GGA-PBEsol run on (101) tetragonal KGaPo2 surface in I4/mcm, thickness t = 11.0 Å finished: computed band gap = 0.9 eV
MS-PBEl run on hexagonal Zr3Rh2PdAl3 in P-62m finished: energy of formation = -0.9 eV per atom
HSE run on (100) tetragonal YRh3P surface in I4mm, thickness t = 5.9 Å finished: work function = 4.2 eV
r²SCAN run on (10-10) hexagonal Hf3PtAl3Ge2 surface in P-62m, thickness t = 11.7 Å finished: density of states within about 0.2 eV of the Fermi level = 0.491 states/eV per atom